- Cl6KNaSn2 (R3, No. 146): SG4 harmonic mean of the directional hole effective masses 1.200 m0
- At2Cl2Cs2Pb (I4/mmm, No. 139): PET-MAD-S 1.6 (machine-learned potential) minimum optical phonon frequency ω_min at the Γ point (imaginary modes negative) 28.83 1/cm
- BaMg (Pmma, No. 51): HSEsol N(E) within ~0.4 eV of EF 0.833 states/eV per atom
- O4SnZr (I41/a, No. 88): MS-PBEl ΔHf -2.43 eV/atom
- γ′-Co3Ta, +1.5% equibiaxial strain in (001), other strain components zero: PBEsol (remark: without LO-TO splitting) ω_max(Γ) 248 1/cm
- Ba4BiZn5 (C2/m, No. 12): r2SCAN ΔHf -0.31 eV/atom
- GeHfO8Si2 (Immm, No. 71): PBEsol ΔHf -2.56 eV/atom
- CdS3TeZn3 (P3m1, No. 156), P = 2 GPa: MACE-MPA-0 (machine-learned potential) (remark: without LO-TO splitting) ω_max(Γ) 316 1/cm
- AsGa2In2Sb3 (Pmm2, No. 25): HSE06 calculated minimum direct band gap 0.196 eV
- Pd5SnY (P4/mmm, No. 123): PET-OMAD-S (machine-learned potential) VRH shear modulus G 48.05 GPa, isotropic Young's modulus in the Voigt–Reuss–Hill (VRH) scheme 128.8 GPa, elastic stiffness coefficient c11 179.5 GPa, elastic stiffness coefficient c12 110.3 GPa, elastic stiffness coefficient c13 114.3 GPa, elastic stiffness coefficient c33 175.6 GPa
- Hf3O8W (P-6m2, No. 187): r2SCAN+rVV10 crystal density 9.401 g/cm³, mean nearest-neighbour (NN) spacing 2.099 Å, a 3.025 Å, unit-cell edge length c 18.89 Å, average of the 3 shortest interatomic distances from the O site 2.099 Å
- AlCuInLiTe4 (I-4, No. 82), +1% [110] uniaxial strain: r2SCAN (remark: without LO-TO splitting) ω_max(Γ) 352 1/cm
- Ir4La4NiPd (C2/m, No. 12): r2SCAN-L N(E) within ~0.4 eV of EF 0.622 states/eV per atom
- GeRuSn (F-43m, No. 216): PET-OMat-S (machine-learned potential) incompressibility 113 GPa
- ordered Sn0.5Ge0.5 (P-3m1, No. 164), (0001)-plane biaxial strain: +0.8%: SevenNet-0 (machine-learned potential) strain energy 0.525 meV atom⁻¹, mean in-plane normal stress in the tension-positive convention 0.369 GPa
- CF2N2Sr2 (P-3m1, No. 164), -0.5% [1-100] uniaxial strain: HSE06 (remark: without LO-TO splitting) ω_max(Γ) 2153 1/cm
- FeIr5 (Cmmm, No. 65), +1.2% [100] uniaxial strain: PET-OMat-S (machine-learned potential) frequency of the highest optical mode at Γ in the computed cell 208.0 1/cm, strain energy 2.052 meV atom⁻¹, σ_uniaxial (tensile > 0) 3.874 GPa
- CaO4W (I41/a, No. 88): r2SCANh calculated minimum direct band gap 5.413 eV
- CuAu-ordered CuInSe2: r2SCAN (remark: doubtful) c-axis κ_lat at 300 K 7.402 W/(m·K); vs observed: CuInSe2 (I-42d): thermal conductivity 3.7 W/(m K) (298 K)
- V6Mo3MnCr2 (Cmmm): r2SCAN+rVV10 N(E) within ~0.4 eV of EF 0.751 states/eV per atom
- Mo2NbTa3W2 (I4mm, No. 107): HSE06 incompressibility 253 GPa
- AgAu4Mg2 (I4/mmm, No. 139): PET-OMat-S (machine-learned potential) mean atomic volume 19.3 Å3/atom
- Co2GaGe (Fm-3m, No. 225), (001)-plane biaxial strain: +4.5%: WC N(E) within ~0.2 eV of EF 0.536 states/eV per atom, average electron speed at the Fermi level 3.499 10⁵ m/s, near-EF spin polarization 15.19 %, highest spin moment of any atom 0.628 μB
- La2Mg (P4/mmm, No. 123): r2SCAN c-axis resistivity–mean free path product 26.18 10⁻¹⁶ Ω m²
- AlCoPtTi (F-43m, No. 216): LDA (remark: not the ground state; doubtful) mean atomic volume 13.3 Å3/atom
- Ba2BiBr (C2/m, No. 12): HSE06 calculated VBM–CBM gap 1.39 eV
- TeI3 (Cm): PET-MAD-S 1.6+D3(BJ) (machine-learned potential) mean atomic volume 41.4 Å3/atom
- ZrZnAl2 (P4/mmm), on the lattice of ZrAuAl2: LDA (VWN) (remark: doubtful) average electron speed at the Fermi level 7.790 10⁵ m/s
- Au2CaSrZn2 (P-3m1, No. 164): BEEF-vdW ΔHf -0.60 eV/atom
- Al4GaPSb4 (R3m, No. 160), (0001)-plane biaxial strain: +2%: MACE-MPA-0 (machine-learned potential) (remark: without LO-TO splitting) ω_max(Γ) 379 1/cm
- 1T-NbTe2, +2.25% [11-20] uniaxial strain: vdW-DF-C09 N(E) within ~0.2 eV of EF 0.695 states/eV per atom, average electron speed at the Fermi level 4.210 10⁵ m/s, strain energy 3.829 meV atom⁻¹, σ_uniaxial (tensile > 0) 2.120 GPa
- Pb4SSnTe4 (R-3m, No. 166), (10-10)-plane biaxial strain: +1%: HSE06 (remark: without LO-TO splitting) ω_max(Γ) 184 1/cm